Compound; Symmetry; Functional; Remark; Result
FeCo2Ni2Zn; P4/mmm; r²SCAN; -; "largest atomic magnetic moment 2.94 μB; saturation magnetisation μ_0M_s 0.00 T; absolute DOS spin polarization at EF 0.00 %; energy of the lowest non-ferromagnetic order relative to the ferromagnetic state -5 meV per magnetic atom"
Nb2Co3Ge; P63/mmc; r²SCAN; -; "largest atomic magnetic moment 1.88 μB; saturation magnetisation μ_0M_s 0.91 T; absolute DOS spin polarization at EF 17 %; energy of the lowest non-ferromagnetic order relative to the ferromagnetic state 43.9 meV per magnetic atom"
K11N39Zr26; P-1; r²SCAN; the magnetic order is undecided; "largest atomic magnetic moment 0.06 μB; saturation magnetisation μ_0M_s 0.02 T; absolute DOS spin polarization at EF 31 %; energy of the lowest non-ferromagnetic order relative to the ferromagnetic state 0.0 meV per magnetic atom"
Bi10MnTe7; P-3m1; r2SCAN+rVV10; -; "largest atomic magnetic moment 4.50 μB; saturation magnetisation μ_0M_s 0.00 T; absolute DOS spin polarization at EF 0.00 %; energy of the lowest non-ferromagnetic order relative to the ferromagnetic state -17 meV per magnetic atom"
B16MnRe7; P-6m2; r²SCAN; -; "largest atomic magnetic moment 1.14 μB; saturation magnetisation μ_0M_s 0.00 T; absolute DOS spin polarization at EF 0.00 %; energy of the lowest non-ferromagnetic order relative to the ferromagnetic state -39 meV per magnetic atom"
Mn9Fe11Ge12; P-62m; r²SCAN; -; "largest atomic magnetic moment 3.45 μB; saturation magnetisation μ_0M_s 1.51 T; absolute DOS spin polarization at EF 32 %; energy of the lowest non-ferromagnetic order relative to the ferromagnetic state 51 meV per magnetic atom"
Mg12Zn3MoTe16; I-42m; r2SCAN+rVV10; the magnetic order is undecided; "largest atomic magnetic moment 2.81 μB; saturation magnetisation μ_0M_s 0.05 T; energy of the lowest non-ferromagnetic order relative to the ferromagnetic state 0.0 meV per magnetic atom"
Mn3O; P4/nmm; r²SCAN; the magnetic order is undecided; "largest atomic magnetic moment 4.03 μB; saturation magnetisation μ_0M_s 1.05 T; absolute DOS spin polarization at EF 73 %; energy of the lowest non-ferromagnetic order relative to the ferromagnetic state -186 meV per magnetic atom"
Ba2MnO3; Pnma; r2SCAN+U; -; "largest atomic magnetic moment 3.94 μB; saturation magnetisation μ_0M_s 0.00 T; energy of the lowest non-ferromagnetic order relative to the ferromagnetic state -27.3 meV per magnetic atom"
Zn2Mn3O8; P4332; r2SCAN+U; -; "largest atomic magnetic moment 2.55 μB; saturation magnetisation μ_0M_s 0.77 T; energy of the lowest non-ferromagnetic order relative to the ferromagnetic state 2 meV per magnetic atom"
Co5Mn4Sb4; I4/m; r²SCAN; the magnetic order is undecided; "largest atomic magnetic moment 3.79 μB; absolute DOS spin polarization at EF 0.00 %"
Ba4Mn8O27Sr5Ti; R-3m; r²SCAN; -; "largest atomic magnetic moment 2.40 μB; saturation magnetisation μ_0M_s 0.00 T; energy of the lowest non-ferromagnetic order relative to the ferromagnetic state -121 meV per magnetic atom"
Ag4Sn3Te8Ti; R-3m; r²SCAN; the magnetic order is undecided; "largest atomic magnetic moment 0.81 μB; saturation magnetisation μ_0M_s 0.02 T; absolute DOS spin polarization at EF 3 %; energy of the lowest non-ferromagnetic order relative to the ferromagnetic state 2 meV per magnetic atom"
BaCsO6Zr2; Fm-3m; r²SCAN; -; "largest atomic magnetic moment 0.17 μB; saturation magnetisation μ_0M_s 0.08 T; absolute DOS spin polarization at EF 100 %; energy of the lowest non-ferromagnetic order relative to the ferromagnetic state 11 meV per magnetic atom"
CoMn3N; Pm-3m; r²SCAN; -; "largest atomic magnetic moment 3.11 μB; saturation magnetisation μ_0M_s 2.38 T; absolute DOS spin polarization at EF 36 %; energy of the lowest non-ferromagnetic order relative to the ferromagnetic state 19 meV per magnetic atom"
Bi3Mn4Sn; P63/mmc; r2SCAN+rVV10; -; "largest atomic magnetic moment 4.03 μB; saturation magnetisation μ_0M_s 0.95 T; absolute DOS spin polarization at EF 20 %; energy of the lowest non-ferromagnetic order relative to the ferromagnetic state 94 meV per magnetic atom"